ZnY3N in Pmmm, on the lattice of MgY3N
functional: r²SCAN+SOC
density of states within about 0.2 eV of the Fermi level: 0.657 states/eV per atom

IrTi in Cmmm, -1.5% biaxial strain in the (001) plane
functional: optB86b-vdW
density of states within about 0.2 eV of the Fermi level: 0.794 states/eV per atom
mean Fermi velocity: 3.659 10⁵ m/s
energy relative to the unstrained cell: 9.451 meV/atom
mean in-plane stress, positive in tension: -6.781 GPa

Sn₃NiBa in I4mm, on the lattice of SrNiSn3
functional: r²SCAN+SOC
density of states within about 0.2 eV of the Fermi level: 0.333 states/eV per atom

AlCuCo in I4mm
functional: DFT-LDA
density of states within about 0.2 eV of the Fermi level: 0.496 states/eV per atom
mean Fermi velocity: 3.805 10⁵ m/s

Cu2In in C2/c, +1.2% biaxial strain in the (010) plane
functional: DFT-LDA
density of states within about 0.2 eV of the Fermi level: 0.279 states/eV per atom

LaCuO3 in R-3c, +2.4% uniaxial strain along [0001]
functional: DFT-LDA
density of states within about 0.2 eV of the Fermi level: 0.278 states/eV per atom

Pb₃Ge₃Si₂ in Pmm2
functional: WC
density of states within about 0.2 eV of the Fermi level: 0.153 states/eV per atom

PtV₂S₂Se₄ in P3m1
functional: rVV10+SOC
density of states within about 0.2 eV of the Fermi level: 0.491 states/eV per atom
largest spin moment on one atom: 1.266 μB
largest orbital moment on one atom, in size: 0.029 μB